* (21-31) twin boundary in hexagonal close-packed rhenium: r2SCAN min. Re-Re interatomic distance, d_min 2.50 Å
* conversion of surface-bound cyclo[CH(O)CHCH2CHCHCH] to cyclo[CCH(O)CHCH2CHCH] by O adatoms, with OH* as co-product, on Ir(211): harmonic transition-state theory on rev-vdW-DF2 (remark: this method missed its lab check on barriers) 200 °C forward rate constant per site at unit coverages, log10(k/s⁻¹) -2.5, 300 °C forward rate constant per site at unit coverages, log10(k/s⁻¹) 0.3, 400 °C forward rate constant per site at unit coverages, log10(k/s⁻¹) 2.2, log10 of the site-normalized backward rate constant in s⁻¹ at unit coverages, 300 °C 3.4
* polar orthorhombic (Pca21) HfO2 with Si on 6.25% of the cation sites, with the dopants filling adjacent cation planes in turn, normal to the polar phase's b axis, stress-free, Hf30Si2O64 cell, uniform polarization reversal with oxygen crossing the cation planes, through Pbcm: HSE06 on r2SCAN+rVV10 geometries theoretical VBM–CBM gap (at the transition state) 5.65 eV
* bare (0001) face of ruthenium, reaction RuO4 → RuO3* + O* at a full inhibitor layer of (dimethylamino)trimethylsilane (bound by SiMe3(NMe2) → SiC5H14N* + ½ H2; 1.9 per nm²), less one molecule per cell,, 1.57 nm² slab cell, gas phase at 10 Pa: transition-state theory on r2SCAN+rVV10 (remark: not checked against measurements; an unconfirmed saddle; with estimated vibrations) base-10 logarithm of the per-site net rate in s⁻¹ at 150 °C, assuming no competing reactions 4.3, base-10 logarithm of the per-site net rate in s⁻¹ at 250 °C, assuming no competing reactions 4.3, base-10 logarithm of the per-site net rate in s⁻¹ at 350 °C, assuming no competing reactions 4.2